DFT results

HfFe4Zr (space group F-43m) by DFT-PBEsol -> net magnetization 0.98 μB per atom
In$_{4}$Fe (space group Im$\bar{3}$m, no. 229) by TPSS -> net magnetization 0.37 μB per atom
Ni$_{2}$Pt$_{2}$Co$_{3}$Pd$_{3}$ (space group P4mm, no. 99) by DFT-r2SCAN -> net magnetization 0.95 μB per atom
FeNi4Zn2Sn (space group P4/mmm), on the lattice of FeIr4Zn2Sn by DFT-r2SCAN -> net magnetization 0.60 μB per atom
NdCuAl (space group P-62m) by DFT-r2SCAN -> net magnetization 1.14 μB per atom [experimental value: saturation moment per atom 0.6 μB (Fe2P type, printed per rare-earth atom)]
Cu$_{3}$Ni$_{3}$Ir (space group I4mm, no. 107) by DFT-PBEsol (remark: doubtful) -> net magnetization 0.23 μB per atom
Cu$_{3}$Pd$_{2}$Ni$_{2}$Co (space group P4mm, no. 99) by PBEsol+SOC -> net magnetization 0.39 μB per atom
CrZrAs (space group Pnma, no. 62), in the ZrCrP lattice by DFT (LDA) -> net magnetization 0.00 μB per atom
SnAl$_{2}$Mn$_{3}$ (space group Cmmm, no. 65) by DFT-r2SCAN -> net magnetization 1.59 μB per atom
Cu$_{2}$EuBaSe$_{2}$F$_{2}$ (space group P4mm, no. 99) by DFT-r2SCAN -> net magnetization 0.87 μB per atom
Ni$_{6}$CoSb (space group P4/mmm, no. 123), +1% biaxial (110) strain at constant perpendicular cell length by DFT-PBEsol -> net magnetization 0.52 μB per atom
Ga$_{3}$Al$_{3}$Mn$_{2}$ (space group C222, no. 21), (001) biaxial strain, ε = +1.2% by DFT-PBEsol -> net magnetization 0.47 μB per atom
VInF$_{6}$ (space group Fm$\bar{3}$m, no. 225) by AM05 -> net magnetization 0.25 μB per atom
V$_{5}$MnB$_{8}$ (space group C2, no. 5) by TASK -> net magnetization 0.20 μB per atom
Ni$_{5}$Mn (space group Cmmm, no. 65) by DFT-PBEsol -> net magnetization 0.99 μB per atom
Ce$_{2}$AsCl$_{2}$I (space group P4mm, no. 99), uniaxially strained by +2% along [001] by LAK -> net magnetization 0.33 μB per atom